DFT results

## Cs2LiFeCl6 (space group Fm-3m, #225)
r2SCAN results
remark: not the ground state
total magnetic moment per atom: 0.50 μ_B/atom